Q: What does r2SCAN+rVV10 give for PhSH adsorbed on Ru(0001), with a quarter layer of O in hcp hollows (2×2) (non-dissociative adsorption, θ = 0.99 nm⁻²) (remark: at best metastable, as a reacted form is lower in r2SCAN+rVV10)?
A: The deformation energy of the surface is 0.06 eV, the deformation energy of the adsorbate is 0.02 eV, the interaction energy of the deformed adsorbate and surface is -1.89 eV and the nonlocal dispersion term of the adsorption energy is -0.60 eV.

Task: estimate the r2SCAN+rVV10 result for the reaction Ga* + 3 F* + 3 Zn(C2H5)2(g) → Ga vacancy + Ga(C2H5)3(g) + 3 ZnF(C2H5)(g) at a top Ga atom (originally bonded to 3 F and 2 O) on fluorinated β-Ga₂O₃ (010) surface with an F coverage of 11.6 nm⁻² (in-plane supercell area: 1.37 nm2) (remark: this method missed its lab check on which materials etch; the surface is metastable, as it has a lower form).
Answer: overall reaction energy per atom removed 4.22 eV

Q: What does transition-state theory on optB88-vdW//r2SCAN+rVV10 (no better than guessing on published processes) give for the initial uptake of HfCl4 after the inhibitor trimethoxy(propyl)silane (100 Pa; a full layer wherever it stays) on clean (111) surface of copper in comparison with amorphous TiO₂ bearing 4.1 OH per square nanometer (P_prec = 10 Pa) (remark: r2SCAN+rVV10 missed its lab check on sticking probabilities; first steps on ideal surfaces, not a film's selectivity; one patch of a glass that a learned potential made; the limits are for a further step that takes 1 s or no time; this approach missed its lab check on selectivity; uptake on TiO2 is rough)?
A: The lower limit of log10 of the uptake rate on Cu(111) over that on TiO2 (150 °C) is -8.0, the lower limit of log10 of the uptake rate on Cu(111) over that on TiO2 (250 °C) is -9.0, the lower limit of log10 of the uptake rate on Cu(111) over that on TiO2 (350 °C) is -9.4, the upper limit of log10 of the uptake rate on Cu(111) over that on TiO2 (150 °C) is 0.1, the upper limit of log10 of the uptake rate on Cu(111) over that on TiO2 (250 °C) is 0.6 and the upper limit of log10 of the uptake rate on Cu(111) over that on TiO2 (350 °C) is 1.2.

Task: estimate the a collision-limit estimate on ωB97M(2)//PBE0-D3(BJ) with Lindemann falloff result for the gas-phase reaction Al(N(CH3)2)2Br → Al(N(CH3)2)2 + Br (remark: not checked against measurements).
Answer: log10 of an upper bound on the rate constant in s⁻¹ (300 °C, in 100 Pa of N2) -23.3

Task: estimate the transition-state theory on rev-vdW-DF2//r2SCAN+rVV10 result for MoF6 adsorbed on clean Cu(100) surface (1.01 nm² supercell, gas pressure 10 Pa) (remark: this method missed its lab check on desorption).
Answer: log10 of the equilibrium fractional coverage by the intact molecule, ignoring reactions (250 °C) -1.0

Task: estimate the r2SCAN molecular dynamics result for the recoil ejection of N from the surface of clean TiN(100) surface (one trajectory with 9.635 eV imparted along the outward normal to the topmost atom, N, held to the surface by 5 N-Ti bonds, 0.71 nm² surface cell at 0 K).
Answer: rise of the N (at 62.61 fs) 3.50 Å

Task: estimate the RPBE//rev-vdW-DF2 result for the surface reaction CoH(PF₃)₄(ads) → Co(PF₃)₄(ads) + H(ads) on Al/Co-terminated CoAl(110) initially covered with PF₃ at 1.9 per nm² (periodic surface cell of 1.6 square nanometres) (remark: the program warned about an electronic state; the reactant is unbound in this method, so this means little).
Answer: activation barrier from the adsorbed reactant 0.84 eV

Task: estimate the transition-state theory with Eckart tunneling on ωB97M-V//ωB97X-D3(BJ) result for the homogeneous gas-phase silylation step WO₂Cl₂ + SiH₄ → WO₂(SiH₃)Cl + HCl (remark: not checked against measurements).
Answer: log10 of the rate constant in cm³ molecule⁻¹ s⁻¹ (100 °C, high-pressure limit) -37.4, log10 of the rate constant in cm³ molecule⁻¹ s⁻¹ (200 °C, high-pressure limit) -32.1, log10 of the rate constant in cm³ molecule⁻¹ s⁻¹ (300 °C, high-pressure limit) -28.7 and log10 of the rate constant in cm³ molecule⁻¹ s⁻¹ (400 °C, high-pressure limit) -26.2

Q: What does transition-state theory on rev-vdW-DF2//r2SCAN+rVV10 give for the reaction Hf(NMe2)4 → Hf(NMe2)3* + NMe2* (Hf(NMe2)4 = tetrakis(dimethylamido)hafnium) at a full inhibitor layer of acetylacetone (enol) (bound by Hacac → C5H7O2* + ½ H2; 3.3 per nm²), less one molecule per cell, on clean Mo(110) surface (1.54 nm² supercell, gas pressure 10 Pa) (remark: not checked against measurements; an unconfirmed saddle; with estimated vibrations)?
A: The log10 of the rate constant of the reaction from the adsorbed state in s⁻¹ (250 °C) is -3.4.

Q: What does ωB97M-V//r2SCAN+rVV10 give for the reaction [C5H7O2]* + Hf(OtBu)4 → OtBu* + [C5H7O2]Hf(OtBu)3* (Hf(OtBu)4 = tetrakis(tert-butoxo)hafnium) at a full inhibitor layer of acetylacetone (enol) (bound by Hacac + OH* → C5H7O2* + H2O; 3.3 per nm²), less one molecule per cell, on amorphous HfO₂ with 6.7 OH/nm² (1.19 nm² periodic slab model) (remark: not checked against measurements; one patch of a glass that a learned potential made)?
A: The reaction energy (from the separated reactants to the adsorbed products) is 0.01 eV.

Task: estimate the PBE0-D3(BJ)//ωB97X-D3(BJ) result for the gas-phase dissociative ionization e⁻ + Ti(NEtMe) → Ti + NEtMe⁺ (rearranged) + 2 e⁻ (remark: not checked against measurements; a ground state's spin is unsure).
Answer: thermochemical threshold energy at 0 K 8.36 eV

Q: What does r2SCAN-D4/SMD//B3LYP-D4 with no outer waters give for the aqueous conversion of [Cu(C4H5NO4)(H2O)]⁻ (T-shaped, singlet, ligand bound by 1 amine N and 1 carboxyl O) to [Cu(C4H5NO4)(H2O)2]⁻ (seesaw, singlet, ligand bound by 1 amine N and 1 carboxyl O) (balanced by liquid water; ligand, in any protonation state: L-aspartate) (remark: not checked against measurements)?
A: The standard Gibbs energy change at 25 °C is 0.6 kJ/mol.

Q: What does r2SCAN+rVV10 give for polar orthorhombic (Pca21) ZrO₂ with Mg on 3.12% of the cation sites and compensating vacancies on 1.56% of the O sites (σ = 0, Zr₃₁MgO₆₃ SQS (one configuration), homogeneous P reversal through P4_2/nmc)?
A: The volume per cation site (at the transition state) is 33.87 Å³ and the calculated band gap (at the transition state) is 4.31 eV.

Task: estimate the ωB97M-V//r2SCAN+rVV10 result for trisilylamine adsorbed on Si0.5Ge0.5(100)-(2×1), with one Cl on each dimer atom (coverage 0.82 per nm², reacted: split into Si3NH8Cl (with Cl from the surface, unbound) and H (on Ge), 1 Si-H bond opened) (remark: not checked against measurements; one random arrangement of the alloy; other products may be lower).
Answer: reactive adsorption energy from the gas (negative if exothermic) -0.92 eV

Q: What does DD-RSH-CAM give for Cl(O) in paratellurite (tellurium dioxide) (remark: this method missed its lab check)?
A: The highest stable charge is 1 e and the lowest stable charge is -1 e.

Task: estimate the RPBE on rescaled rev-vdW-DF2 geometries result for O in place of one Si atom in the top plane of the Si-terminated hexagonal MoSi2(10-11) surface (O shifts off the site during geometry optimization) (remark: the same calculation in rev-vdW-DF2 missed its lab check on pure metals; metastable, as the impurity lies lower away from the site).
Answer: substitution energy (O taken from gaseous H2O minus H2, Si returned to solid Si) 0.54 eV and segregation energy (from the like site 4.5 Å deep, negative if this site is favored) -2.89 eV